lithium osmate (No. 167), (112̄0) surface, 7.6 Å thin film / MACE-MPA-0 (machine-learned potential) / specific surface energy: 1.26 J/m²